Computed values

compound; system; theory; remark; adsorption energy (negative if bound) [eV]
SiH3(NEt2) adsorbed on α-quartz SiO2(0001) with 9.7 geminal silanols per nm²; coverage 0.70 per nm², intact; RPBE-D3//r2SCAN+rVV10; the same calculation in r2SCAN+rVV10 missed its lab check; -0.62